DFT results

The band of the O-H stretch of weakly hydrogen-bonded OH bonded to Si (the lower in wavenumber of 2 such; one mode per cell) at the reacting site before the step O-H* + InMe3 → O-InMe2* + CH4 on α-cristobalite SiO₂(101) slab bearing 4.9 single silanols (≡Si-OH) per square nanometer of surface (1.6 nm² cell) was studied in r2SCAN+rVV10 (remark: such values missed their lab check in r2SCAN+rVV10), where its harmonic wavenumber equals 3697 cm-1 and its harmonic wavenumber with D in place of H equals 2693 cm-1.